DFT results

unsupported (001) nanosheet of 6 cation layers taken from the Pbcn polymorph of GeO2 (isostructural with α-PbO2), orientation referred to a 4.3 Å × 5.3 Å × 4.8 Å cell, 2×1 periodic cell, after adsorption of 2 H2O per 46 Å² on each face by LDA on r²SCAN+rVV10 geometries (remark: not checked against measurements; sensitive to the arrangement of H) -> size of the vacuum-level shift from one face to the other 0.00 eV
free-standing (011) slab of nonpolar orthorhombic (Pbcn) Hf0.5Zr0.5O2 with 8 cation layers, cations ordered in alternating Hf and Zr planes, 3 H2O added to each face of the 38 Å² surface cell, Miller indices for a 4.9 × 5.7 × 5.2 Å cell by PBEsol on r²SCAN+rVV10 geometries (remark: not checked against measurements; sensitive to the arrangement of H) -> size of the vacuum-level shift from one face to the other 0.23 eV
substrate-free ZrO2 film 6 cation layers thick, cut parallel to the (001) plane of the tetragonal P42/nmc crystal, indices for (a, b, c) = (3.6, 3.6, 5.2) Å, 1 NH3(ads) per 26 Å² on each side by r²SCAN on r²SCAN+rVV10 geometries (remark: not checked against measurements; the film left that phase as it relaxed, and what it became depends on the search; sensitive to the arrangement of H) -> size of the vacuum-level shift from one face to the other 0.00 eV
unsupported (011) nanosheet comprising 8 cationic layers of antipolar Pbca-HfO2, indices for (a, b, c) = (10.0, 5.2, 5.0) Å, 6 H2O(ads) per 72 Å² on each side by r²SCAN+rVV10 (remark: not checked against measurements; some molecules are loosely bound and turn easily; sensitive to the arrangement of H) -> size of the vacuum-level shift from one face to the other 0.00 eV, ionisation energy change ΔIE from the bare film (bulk band-edge reference, two-face average) -0.84 eV